Simulation summary

Formula, Symmetry, Method, Result
K2Li3GaO4, "P2_1/c, monoclinic", DFT-r2SCAN, "electrons per atom (filled shells, K 3p) 5.9; band centre from the valence band top (filled shells, K 3p) -12.40 eV; electrons per atom (filled shells, Ga 4s) 0.5; band centre from the valence band top (filled shells, Ga 4s) -4.47 eV; electrons per atom (filled shells, Ga 4p) 0.8; band centre from the valence band top (filled shells, Ga 4p) -2.36 eV"
SnMoO2, "P2/c, monoclinic", r2SCAN+U+rVV10, "electrons per atom (filled shells, O 2p) 5.0; band centre from the Fermi level (filled shells, O 2p) -5.01 eV"
Yb2SiS4, "P2_1/m, monoclinic", DFT-r2SCAN, "electrons per atom (filled shells, Yb 5d) 1.5; electrons per atom (filled shells, Yb 4f) 13.9; band centre from the valence band top (filled shells, Yb 4f) -0.16 eV; electrons per atom (filled shells, Si 3p) 2.2; electrons per atom (filled shells, S 3p) 4.6; band centre from the valence band top (filled shells, S 3p) -4.91 eV"
C10H11AuIN3, P-1, r2SCAN+rVV10, "electrons per atom (filled shells, H 1s) 0.7; band centre from the valence band top (filled shells, H 1s) -6.56 eV; electrons per atom (filled shells, I 5p) 5.5; band centre from the valence band top (filled shells, I 5p) -1.75 eV"
SrYAgBr6, "P-31c, trigonal", r2SCAN+rVV10, "electrons per atom (filled shells, Ag 4d) 9.9; band centre from the valence band top (filled shells, Ag 4d) -1.75 eV; electrons per atom (filled shells, Y 4d) 1.6; electrons per atom (filled shells, Br 4p) 5.6; band centre from the valence band top (filled shells, Br 4p) -2.09 eV"
SrLaMnSnO6, P1, r2SCAN+U, "electrons per atom (filled shells, La 5d) 1.2; band centre from the valence band top (filled shells, La 5d) -3.64 eV; electrons per atom (filled shells, La 4f) 0.2; band centre from the valence band top (filled shells, La 4f) -2.79 eV; electrons per atom (filled shells, Mn 3d) 4.9; band centre from the valence band top (filled shells, Mn 3d) -3.99 eV"
RbBiCo2Cl8, "R-3, rhombohedral", r2SCAN+U+rVV10, "electrons per atom (filled shells, Rb 4p) 6.0; band centre from the valence band top (filled shells, Rb 4p) -9.06 eV; electrons per atom (filled shells, Bi 6s) 2.0; band centre from the valence band top (filled shells, Bi 6s) -9.40 eV; electrons per atom (filled shells, Bi 6p) 1.8; electrons per atom (filled shells, Co 3d) 7.2"
CaMg4Sn2, P42/mnm, DFT-r2SCAN, "electrons per atom (filled shells, Sn 5s) 1.7; band centre from the Fermi level (filled shells, Sn 5s) -7.65 eV; electrons per atom (filled shells, Sn 5p) 4.4; band centre from the Fermi level (filled shells, Sn 5p) -2.41 eV"
LaRhIrSb2, "P4/nmm, tetragonal", DFT-r2SCAN, "electrons per atom (filled shells, Ir 5d) 8.2; band centre from the Fermi level (filled shells, Ir 5d) -3.14 eV; electrons per atom (filled shells, Sb 5s) 1.5; band centre from the Fermi level (filled shells, Sb 5s) -10.36 eV; electrons per atom (filled shells, Sb 5p) 3.3; band centre from the Fermi level (filled shells, Sb 5p) -4.07 eV"
C15 Laves phase CeRh2, -, DFT-r2SCAN, "electrons per atom (filled shells, Ce 5d) 2.3; band centre from the Fermi level (filled shells, Ce 5d) -2.78 eV; electrons per atom (filled shells, Ce 4f) 1.2; band centre from the Fermi level (filled shells, Ce 4f) -0.64 eV; electrons per atom (filled shells, Rh 4d) 8.2; band centre from the Fermi level (filled shells, Rh 4d) -2.61 eV"
K3CePr2Se6, "C2/m, monoclinic", r2SCAN+rVV10, "electrons per atom (filled shells, Se 4p) 4.9; band centre from the valence band top (filled shells, Se 4p) -2.67 eV"
SrNi2F8, C2, r2SCAN+U, "electrons per atom (filled shells, Ni 3d) 7.9; band centre from the valence band top (filled shells, Ni 3d) -3.22 eV; electrons per atom (filled shells, F 2p) 5.6; band centre from the valence band top (filled shells, F 2p) -2.71 eV"
Rb2WCl2F4, "C2/m, monoclinic", r2SCAN+U, "electrons per atom (filled shells, F 2p) 5.6; band centre from the valence band top (filled shells, F 2p) -4.64 eV"
Sr3Si2, "P4/mbm, tetragonal", DFT-r2SCAN, "electrons per atom (filled shells, Si 3p) 3.8; band centre from the Fermi level (filled shells, Si 3p) -1.73 eV"
K2Fe(HPO4)(H2PO4)F2, "P2_1, monoclinic", r2SCAN+U, "electrons per atom (filled shells, P 3p) 1.1; band centre from the valence band top (filled shells, P 3p) -5.22 eV; electrons per atom (filled shells, O 2p) 5.1; band centre from the valence band top (filled shells, O 2p) -2.92 eV; electrons per atom (filled shells, F 2p) 5.7; band centre from the valence band top (filled shells, F 2p) -2.63 eV"
Ti3Ta2Mo3, "Immm, orthorhombic", DFT-r2SCAN, "electrons per atom (filled shells, Ti 3d) 2.8; band centre from the Fermi level (filled shells, Ti 3d) -1.43 eV; electrons per atom (filled shells, Ta 5d) 4.0; band centre from the Fermi level (filled shells, Ta 5d) -1.91 eV; electrons per atom (filled shells, Mo 4d) 5.5; band centre from the Fermi level (filled shells, Mo 4d) -1.77 eV"
LaAu2Ga2, P4/nmm, DFT-r2SCAN, "electrons per atom (filled shells, Ga 4s) 1.3; band centre from the Fermi level (filled shells, Ga 4s) -6.56 eV; electrons per atom (filled shells, Ga 4p) 2.3; band centre from the Fermi level (filled shells, Ga 4p) -3.04 eV"
TlCoF5, "C2/c, monoclinic", r2SCAN+U, "electrons per atom (filled shells, F 2p) 5.6; band centre from the valence band top (filled shells, F 2p) -3.69 eV"
RbOsTeO6, "P312, trigonal", DFT-r2SCAN, "electrons per atom (filled shells, Te 5p) 1.3; band centre from the valence band top (filled shells, Te 5p) -6.48 eV; electrons per atom (filled shells, O 2p) 4.9; band centre from the valence band top (filled shells, O 2p) -3.74 eV"
Hf4Ru12C3, P4/mmm, DFT-r2SCAN, "electrons per atom (filled shells, Hf 5d) 2.8; band centre from the Fermi level (filled shells, Hf 5d) -2.70 eV; electrons per atom (filled shells, Ru 4d) 7.1; band centre from the Fermi level (filled shells, Ru 4d) -2.64 eV; electrons per atom (filled shells, C 2p) 3.1; band centre from the Fermi level (filled shells, C 2p) -5.80 eV"
Cs3Sn2Br4Cl3, "Immm, orthorhombic", r2SCAN+rVV10, "electrons per atom (filled shells, Cs 5p) 6.0; band centre from the valence band top (filled shells, Cs 5p) -9.05 eV; electrons per atom (filled shells, Sn 5s) 1.9; band centre from the valence band top (filled shells, Sn 5s) -5.98 eV; electrons per atom (filled shells, Sn 5p) 1.5; electrons per atom (filled shells, Br 4p) 5.6"
Sc5Co5Ga, Cmcm, DFT-r2SCAN, "electrons per atom (filled shells, Sc 3d) 1.8; band centre from the Fermi level (filled shells, Sc 3d) -1.88 eV; electrons per atom (filled shells, Co 3d) 7.9; band centre from the Fermi level (filled shells, Co 3d) -2.11 eV; electrons per atom (filled shells, Ga 4s) 1.3; band centre from the Fermi level (filled shells, Ga 4s) -7.11 eV"
Sc3PTe2, "C2/m, monoclinic", DFT-r2SCAN, "electrons per atom (filled shells, Te 5p) 4.7; band centre from the Fermi level (filled shells, Te 5p) -4.03 eV"
Mg5Pt3, "C2/m, monoclinic", DFT-r2SCAN, "electrons per atom (filled shells, Pt 5d) 9.5; band centre from the Fermi level (filled shells, Pt 5d) -3.16 eV"
NdGa6, "P4/nbm, tetragonal", DFT-r2SCAN, "electrons per atom (filled shells, Nd 5d) 2.3; band centre from the Fermi level (filled shells, Nd 5d) -2.52 eV; electrons per atom (filled shells, Ga 4s) 1.0; band centre from the Fermi level (filled shells, Ga 4s) -6.68 eV; electrons per atom (filled shells, Ga 4p) 2.0; band centre from the Fermi level (filled shells, Ga 4p) -3.75 eV"
C14H16Cl2N4O4, "C2/c, monoclinic", r2SCAN+rVV10, "electrons per atom (filled shells, C 2p) 2.6; band centre from the valence band top (filled shells, C 2p) -5.38 eV; electrons per atom (filled shells, H 1s) 0.6; band centre from the valence band top (filled shells, H 1s) -6.16 eV; electrons per atom (filled shells, O 2p) 4.5; band centre from the valence band top (filled shells, O 2p) -3.66 eV"
Hf3N2, "R-3c, rhombohedral", DFT-r2SCAN, "electrons per atom (filled shells, Hf 5d) 2.7; band centre from the Fermi level (filled shells, Hf 5d) -2.65 eV; electrons per atom (filled shells, N 2p) 4.1; band centre from the Fermi level (filled shells, N 2p) -4.98 eV"
C28H30N4O4, "P-1, triclinic", r2SCAN+rVV10, "electrons per atom (filled shells, N 2p) 3.6; band centre from the valence band top (filled shells, N 2p) -3.68 eV"
Ga3Ge, "P6_3/mmc, hexagonal", DFT-r2SCAN, "electrons per atom (filled shells, Ga 4s) 1.3; band centre from the Fermi level (filled shells, Ga 4s) -5.06 eV; electrons per atom (filled shells, Ga 4p) 1.7; band centre from the Fermi level (filled shells, Ga 4p) -4.75 eV; electrons per atom (filled shells, Ge 4s) 1.5; band centre from the Fermi level (filled shells, Ge 4s) -7.37 eV"
Co2V2O5(SeO3)2, "P2_1/m, monoclinic", r2SCAN+U, "electrons per atom (filled shells, Co 3d) 7.1; band centre from the valence band top (filled shells, Co 3d) -2.52 eV; electrons per atom (filled shells, V 3d) 2.9; band centre from the valence band top (filled shells, V 3d) -4.05 eV; electrons per atom (filled shells, Se 4p) 2.0; band centre from the valence band top (filled shells, Se 4p) -5.54 eV"
ScNiRhSn, "F-43m, cubic", DFT-r2SCAN, "electrons per atom (filled shells, Sn 5s) 1.3; band centre from the Fermi level (filled shells, Sn 5s) -8.67 eV; electrons per atom (filled shells, Sn 5p) 3.1; band centre from the Fermi level (filled shells, Sn 5p) -3.85 eV"
Ca2FeTeO6, "P-1, triclinic", r2SCAN+U, "electrons per atom (filled shells, O 2p) 5.2; band centre from the valence band top (filled shells, O 2p) -3.83 eV"